Computed values

Within r2SCAN+rVV10, monoclinic TaVMoO8 (space group Cm) (remark: doubtful: it includes the strain energy of another functional's geometry) is found to have an E_form of -2.51 eV per atom.